At the HSE06 hybrid DFT level, monoclinic UAg3S4 (#13) shows a calculated bandgap of 0.93 eV.
According to HSE06 hybrid DFT, LiCaRhF6 (P-31c) has a calculated bandgap of 4.74 eV.
At the r2SCAN meta-GGA level, Sr$_{3}$Cu$_{2}$Ag$_{4}$ intermetallic (C2/m) shows a calculated bandgap of 0.00 eV.
At the HSE06 hybrid DFT level, monoclinic UY2Rb2S6 (#12) shows a calculated bandgap of 2.85 eV.
At the HSE06 hybrid DFT level, C14H10Cl2N2 (P21/c) shows a calculated bandgap of 2.92 eV.
At the GW (G₀W₀@r²SCAN) level, silica (SiO$_{2}$) (Ibam) shows a calculated bandgap of 9.60 eV. When SiO2 (phase not stated) is measured, the band gap is 9.0 eV (indirect).
According to HSE06 hybrid DFT, K2NiMo2O8 (Cmce) has a calculated bandgap of 4.77 eV.
At the HSE06 hybrid DFT level, CaGa$_{2}$Br$_{4}$ (calcium gallium bromide) (C2/m) shows a calculated bandgap of 2.87 eV.
According to HSE06 hybrid DFT, FeSeS (P2$_{1}$/c) has a calculated bandgap of 1.87 eV.
According to GW (G₀W₀@r²SCAN), BiScS$_{3}$ (bismuth scandium sulfide) (P2$_{1}$/m) has a calculated bandgap of 2.12 eV.
According to HSE06 hybrid DFT, Hf5Sn2C3 (R-3m) has a calculated bandgap of 0.00 eV.
According to HSE06 hybrid DFT, KNbSe2 (P63/mmc) has a calculated bandgap of 1.19 eV.
At the r²SCAN+rVV10 level, (NH$_{4}$)$_{2}$Mg$_{3}$(HPO$_{4}$)$_{4}$·8H$_{2}$O (P$\bar{1}$) shows a calculated bandgap of 5.82 eV.
According to r2SCAN meta-GGA, Ti$_{5}$TaIn$_{2}$ intermetallic (I4/mmm) has a calculated bandgap of 0.00 eV.
According to HSE06 hybrid DFT, Cs$_{2}$ZrP$_{2}$ (cesium zirconium phosphide) (Ibam) has a calculated bandgap of 1.30 eV.
According to r²SCAN+rVV10, BaTeSe$_{3}$ (P2$_{1}$/m) has a calculated bandgap of 0.95 eV.